Computed values

Co on the Si site (Co_Si) in sinoite (Si₂ON₂) was studied in hybrid DFT (HSE06), where its nearest-neighbour Co–O distance, charge state +1 equals 1.74 Å, its magnitude of the Co displacement from its lattice site for defect charge +1 equals 0.17 Å, its nearest-neighbour Co–O distance, charge state 0 equals 1.77 Å, its magnitude of the Co displacement from its lattice site for defect charge 0 equals 0.04 Å, its nearest-neighbour Co–O distance, charge state -1 equals 1.79 Å and its magnitude of the Co displacement from its lattice site for defect charge -1 equals 0.10 Å.
Within HSE06 on r2SCAN+rVV10 geometries, a (001)-cut slab of θ-Al₂O₃ (C2/m) with 6 cationic layers and vacuum on both sides (orientation given in the axes of a 11.8 × 2.9 × 5.6 Å cell, both faces clean) (remark: not checked against measurements) is found to have an energy of the crystal that it was cut from relative to the bulk α (corundum, R-3c) phase of 44.9 meV per cation.
Within PBE0-D3(BJ)/SMD//B3LYP-D4, the aqueous oxidation of the Si-H bond of Si(GeH3)2F-H (a cluster model of SiGe) by peracetic acid (3 further explicit waters, etchant at 1 mol/L, multistep oxidation) (remark: this method missed its lab check; the change with temperature is unreliable) is found to have a log10(k_Eyring/s⁻¹) per bond at 80 °C with 1 mol/L etchant of 0.0.
An ordered monolayer of the thiol C11H24S (R-SH → RS* + ½ H2, R = undecyl) on pristine Au(111) was studied in optB88-vdW on rev-vdW-DF2 geometries (remark: this kind of calculation missed its lab check; without the metal adatoms that real thiolates bind; without the herringbone reconstruction), where its packing density with the lowest energy per molecule among 3.92, 4.58 and 5.49 equals 4.58 molecules/nm².
Within LAK on r2SCAN geometries, a Zn atom (bonded to 4 O; 3.57 Å from the defect) at an O vacancy holding one H (charge -1; as H on metal; the missing O was bonded to 2 Ga and 1 Zn; nearest metals Ga at 1.7 Å, Zn at 1.8 Å, Ga at 2.5 Å, Zn at 3.1 Å and Zn at 3.3 Å) in amorphous Ga-Zn oxide (Ga:Zn = 1:5) (remark: such values missed their lab check; a learned potential made the glass; metals trap two of the electrons, and in HSE06 such forms are almost never as stable as charge +1) is found to have an electric quadrupole interaction constant C_Q(⁶⁷Zn) of 26.5 MHz.
Within harmonic transition-state theory on r2SCAN+rVV10//rev-vdW-DF2, the reaction Ru(CH2CHCHCH2)(PhEt)* + O* → Ru(CH2CHCHCH)(PhEt)* + OH* on Ru(10-15) (PhEt: ethylbenzene) (remark: the same calculation in rev-vdW-DF2 missed its lab check on barriers; a lower path, on which other bonds change too, may exist; a much lower path may exist; further bonds break past the saddle) is found to have a lg(kf/s⁻¹) at 200 °C, site-normalised, unit coverages of -9.2, a lg(kf/s⁻¹) at 300 °C, site-normalised, unit coverages of -5.4, a lg(kf/s⁻¹) at 400 °C, site-normalised, unit coverages of -2.8 and a 300 °C reverse rate constant per site at unit coverages, log10(k/s⁻¹) of -17.2.
Interstitial Si at the C core of the basal 90° Shockley partial in SiC (P63mc) (4H polytype, Burgers vector 1/3⟨1-100⟩, line along ⟨11-20⟩, glide plane (0001), core structure: glide set, with the double-period reconstruction, one defect per 12.3 Å of line) was studied in HSE06 on r2SCAN geometries (remark: not checked against measurements), where its most stable charge state at the dislocation core with the Fermi level at mid-gap equals 1 e, its lowest-formation-energy charge state in the bulk crystal, EF at midgap equals 2 e, its ε(+2/+1) − E_VBM,bulk at the core equals 0.99 eV, its ε(+1/0) − E_VBM,bulk at the core equals 1.68 eV, its ε(0/-1) − E_VBM,bulk at the core equals 2.22 eV and its ε(-1/-2) − E_VBM,bulk at the core equals 2.56 eV.
Within rev-vdW-DF2//r2SCAN+rVV10, EtSH adsorbed on amorphous HfO2 with 6.7 F per nm² (undissociated, 0.84 molecules/nm²) (remark: not checked against measurements; one small patch, and a learned potential made the glass; the surface is metastable, as it has a lower form) is found to have an E_ads (negative for stable adsorption) of -1.02 eV.